Calculated properties

Crystal  Method  Remark  k_min(300 K) in the Cahill-Pohl model [W/(m·K)]  Cahill-Pohl lower limit to the thermal conductivity at high T [W/(m·K)]  vL [km/s]  Transverse speed of sound [km/s]
a-S-Si-Ag (24 at.% Si and 20 at.% Ag, balance S)  r2SCAN+rVV10  a learned potential made the glass; its conductivities tend to be high  0.50  0.53  3.67  1.89
a-Te-Ge-Ga (25 at.% Ge and 8 at.% Ga, balance Te)  r2SCAN+rVV10  a learned potential made the glass; its conductivities tend to be high  0.26  0.26  2.36  1.30
amorphous tantalum aluminum germanium oxide (Al/(Ta+Al+Ge) = 0.26, Ge/(Ta+Al+Ge) = 0.23)  r2SCAN+rVV10  a learned potential made the glass  0.82  0.89  4.27  2.41
a-Te-S-Ag-Ge (20 at.% S, 15 at.% Ag and 9 at.% Ge, balance Te)  r2SCAN+rVV10  a learned potential made the glass; its conductivities tend to be high  0.30  0.30  2.54  1.33
a-AlSiON (20.9 at.% Al, 16.4 at.% Si, 59.5 at.% O and 3.1 at.% N)  r2SCAN+rVV10  a learned potential made the glass  1.3  1.6  6.88  4.01
a-AlSiON (36.1 at.% Al, 7.9 at.% Si, 28 at.% O and 28 at.% N)  r2SCAN+rVV10  a learned potential made the glass  1.5  2.1  8.94  5.01
a-Te-Se-Ge-Si (16 at.% Se, 11 at.% Ge and 5 at.% Si, balance Te)  r2SCAN+rVV10  a learned potential made the glass; its conductivities tend to be high  0.23  0.23  2.14  1.16
amorphous tin hafnium aluminum oxide (Hf/(Sn+Hf+Al) = 0.23, Al/(Sn+Hf+Al) = 0.21)  r2SCAN+rVV10  a learned potential made the glass  0.99  1.1  5.19  2.77
amorphous niobium hafnium oxide (Hf/(Nb+Hf) = 0.46)  r2SCAN+rVV10  a learned potential made the glass  0.87  0.95  4.63  2.51
a-Si:H (19 at.% H, ρ = 2.291 g/cm³)  r2SCAN+rVV10  a learned potential made the glass  1.1  1.3  7.40  4.13
glassy H₄₈Si₃₀C₁₇N₅ (ρ = 2.214 g/cm³)  r2SCAN+rVV10  a learned potential made the glass  1.6  2.2  8.13  4.50
amorphous titanium lead oxide (Pb/(Ti+Pb) = 0.41)  r2SCAN+rVV10  a learned potential made the glass  0.67  0.70  3.71  1.91
a-Al-B-O (cation ratio Al:B = 74:26)  r2SCAN+rVV10  a learned potential made the glass  1.4  1.9  7.85  4.41
a-HZO (Hf:Zr = 93:7)  r2SCAN+rVV10  a learned potential made the glass  0.92  1.0  4.79  2.47
a-ITZO (Zn:In:Sn = 50:40:10)  r2SCAN+rVV10  a learned potential made the glass  0.89  0.99  4.83  2.43
a-SiAlON (24.1 at.% Si, 17.5 at.% Al, 26.3 at.% O and 32.1 at.% N)  r2SCAN+rVV10  a learned potential made the glass  1.5  2.0  8.69  4.95
amorphous Si61K30Na9 oxide  r2SCAN+rVV10  a learned potential made the glass  0.78  0.85  4.46  2.62
a-Si0.415N0.585:H (25.8 at.% H, ρ = 2.3 g/cm³)  r2SCAN+rVV10  a learned potential made the glass  1.5  2.0  8.15  4.87
a-IGZO (In:Ga:Zn = 46:27:27)  r2SCAN+rVV10  a learned potential made the glass  0.94  1.1  5.13  2.58
a-Al-B-O (cation ratio Al:B = 54:46)  r2SCAN+rVV10  a learned potential made the glass  1.3  1.6  6.74  3.79
amorphous Si/Zr-doped HfO2 (10 cation % Si and 9 cation % Zr)  r2SCAN+rVV10  a learned potential made the glass  0.95  1.1  4.94  2.58
a-Ge-Se-Te-S (25 at.% Se, 24 at.% Te and 19 at.% S, balance Ge)  r2SCAN+rVV10  a learned potential made the glass; its conductivities tend to be high  0.27  0.27  2.30  1.28
amorphous Sb36Ge28S19Te17  r2SCAN+rVV10  a learned potential made the glass; its conductivities tend to be high  0.34  0.34  2.79  1.53
amorphous La60Ti35Si5 oxide  r2SCAN+rVV10  a learned potential made the glass  0.83  0.92  4.91  2.44
amorphous hafnium yttrium lanthanum oxide (Hf0.82Y0.1La0.08O1.91)  r2SCAN+rVV10  a learned potential made the glass  0.89  0.98  4.74  2.44
amorphous hafnium zirconium scandium oxide (Zr/(Hf+Zr+Sc) = 0.37, Sc/(Hf+Zr+Sc) = 0.18)  r2SCAN+rVV10  a learned potential made the glass  1.0  1.2  5.42  2.80
a-Se-Sb-S (30 at.% Sb and 29 at.% S, balance Se)  r2SCAN+rVV10  a learned potential made the glass; its conductivities tend to be high  0.29  0.29  2.35  1.28
a-Sb-Se-Ge-Te (25 at.% Se, 24 at.% Ge and 23 at.% Te, balance Sb)  r2SCAN+rVV10  a learned potential made the glass; its conductivities tend to be high  0.28  0.29  2.44  1.31
a-ITZO (Sn:Zn:In = 51:35:14)  r2SCAN+rVV10  a learned potential made the glass  0.96  1.1  5.20  2.66
a-SnAs5SbTe3  r2SCAN+rVV10  a learned potential made the glass; its conductivities tend to be high  0.30  0.30  2.50  1.38
a-HfMgZrON (17.6 at.% Hf, 15.3 at.% Mg, 6.3 at.% Zr, 56.6 at.% O and 4.3 at.% N)  r2SCAN+rVV10  a learned potential made the glass  1.0  1.2  5.39  2.79
a-C:H (42 at.% H, ρ = 1.477 g/cm³)  r2SCAN+rVV10  a learned potential made the glass  1.5  2.0  6.82  3.89